Calculated properties

* Sm5Ga2Bi [I4/mcm]: DFT-r2SCAN (remark: 4f moments left out) maximum local magnetic moment 0.06 Bohr magnetons, magnetic polarization J 0.04 T, magnitude of the spin polarisation of the Fermi-level density of states 19 %
* SmScSi [I4/mmm]: DFT-r2SCAN (remark: 4f moments left out) maximum local magnetic moment 0.24 Bohr magnetons, magnetic polarization J 0.16 T, magnitude of the spin polarisation of the Fermi-level density of states 42 %, min(E$_{non}$-FM) − E$_{FM}$ 13 meV per magnetic atom